According to rev-vdW-DF2, the reaction CHCCHCHC* → CCHCHC* + CH* on Ru(10-11) (remark: not checked against measurements) has a reaction energy (each species adsorbed separately) of -1.01 eV.

According to r²SCAN+rVV10, a surface Ir atom (bonded to 9 Ir, and to C and Mo of the adsorbate; 0.2 Å above the adsorbate-free surface's top heavy atom; one of 2 alike) beside intact adsorbed Mo(CO)6 on clean Ir(111) (coverage 0.98 per nm²) (remark: at best metastable, as a reacted form is lower) has a shortest bond length Ir-Ir of 2.70 Å, a longest bond length Ir-Ir of 2.88 Å, a bond length Ir-C (to the adsorbate) of 1.93 Å and a bond length Ir-Mo (to the adsorbate) of 2.83 Å.

At the r²SCAN on r²SCAN+rVV10 geometries level, a Zr atom (in Cl2H2NZr; bonded to N and 2 Cl, and to 4 N of the surface) of the adsorbed product of the step N-ZrCl3* + NH3 → N-ZrCl2(NH2)* + HCl (earlier: ZrCl4 binds at N-H and loses Cl as HCl) on β-Si3N4(0001) (6.0 NH2/nm², 6.0 NH/nm²) (coverage 0.67 per nm²) (remark: the product may have lower forms) shows a Bader charge of Zr (ground state) of 2.46 e, a Bader charge of Zr (with the core hole, counting its charge) of 2.39 e and an adsorbate's gain of Bader electrons with the core hole (which overstates the charge transfer) of 0.58.

At the r²SCAN+rVV10//rev-vdW-DF2 level, the CH3CHCHCCH adsorbate on the Al/Ir-terminated IrAl(110) facet (remark: the same calculation in rev-vdW-DF2 missed its lab check on binding energies) shows a harmonic free energy of adsorption at 10 Pa (200 °C) of -1.71 eV, a harmonic free energy of adsorption at 10 Pa (300 °C) of -1.39 eV and a harmonic free energy of adsorption at 10 Pa (400 °C) of -1.07 eV.

At the r²SCAN+rVV10 level, an S atom (in C12H15HfS; bonded to H and Hf; accepting 2 H bonds from O) of the adsorbed product of the step O-Hf(MeCp)2(OMe)* + H2S → O-Hf(MeCp)2(SH)* + MeOH (earlier: Hf(MeCp)2Me(OMe) binds at O-H and loses Me as CH4) on (101) face of alpha-cristobalite SiO2 carrying 4.9 hydroxyls per square nanometre as single silanols (coverage 0.61 per nm²) (remark: the product may have lower forms) shows a bond length S-H of 1.34 Å, a bond length S-Hf of 2.52 Å, a shortest hydrogen-bond length from H to its acceptor (accepted from O) of 2.25 Å and a height above the adsorbate-free surface's top heavy atom of 2.2 Å.

At the r²SCAN on r²SCAN+rVV10 geometries level, a C atom (bonded to 3 H and C) of intact adsorbed EtCOOH on Mo(110)-(2×1)-O (θ = 1/2, 3-fold hollow sites) (coverage 0.89 per nm²) shows a Bader charge of C (ground state) of 0.01 e, a Bader charge of C (with the core hole, counting its charge) of -1.08 e and an adsorbate's gain of Bader electrons with the core hole (which overstates the charge transfer) of 0.43.

According to DFT (r2SCAN), wurtzite Al0.83Sc0.17N with Gd on 2.08% of the cation sites (stress-free, one quasi-random Al39Sc8GdN48 cell, single domain) (remark: the same calculation in r2SCAN+rVV10 missed its lab check) has a piezoelectric constant d33 of 10.0 pm/V, a piezoelectric constant d31 of -3.9 pm/V, a piezoelectric constant d15 of -2.9 pm/V and a piezoelectric constant d33,f of a clamped film (along c) of 6.60 pm/V.

At the r²SCAN+rVV10//PBE0-D3(BJ) level, the gas-phase reaction SiCl2(CH3)2 → SiCl(CH2)(CH3) + HCl (remark: the same calculation in ωB97M-V missed its lab check on main-group barriers; the saddle lies below the separated products) shows an activation enthalpy at 298 K (one step) of 307.8 kJ/mol.

According to harmonic transition-state theory on r²SCAN+rVV10//rev-vdW-DF2, CN_ads → C_ads + N_ads on Rh(111) (N precoverage 6.0 nm⁻²) (1.01 nm² cell) (remark: the same calculation in rev-vdW-DF2 missed its lab check on clean surfaces' barriers; the layer rearranges into a lower form than its reference; the layer has a lower arrangement that the search missed; the slab's lower magnetic state isn't used) has a log10 of the backward rate constant in s⁻¹ (300 °C, per site at unit coverages) of -2.1.

According to B3LYP-D4/C-PCM, Si(OH)3-N(CH3)2 in water (before any attack on the bond shown by the dash) has a Si-N distance (bond to the leaving group) of 1.695 Å.

According to TASK, a regular Si-Si bond with added O near the interface of SiO2 on Si(001) (model 3) (1.6 Å into the Si from interface 1) (remark: one site in one model; one charge is only metastable; the defect moves or rebonds away from this site; the same calculation in HSE06 missed its lab check) has a transition level above valence band of Si (+2/0) of -0.89 eV.

At the HSE06 on r²SCAN geometries level, an O atom (bonded to 1 In, 1 Ga and 2 Zn; 2.89 Å from the defect) at interstitial H (charge +1; as a hydroxyl; nearest metals Zn at 2.5 Å, Zn at 2.5 Å, In at 2.7 Å, Ga at 2.9 Å and Zn at 3.0 Å) in amorphous InGaZnO_x (In/Ga/Zn molar ratio 1/3/6) (remark: such values missed their lab check; a learned potential made the glass; the structure isn't a minimum in HSE06) shows a quadrupole coupling C_Q of ¹⁷O of 3.03 MHz.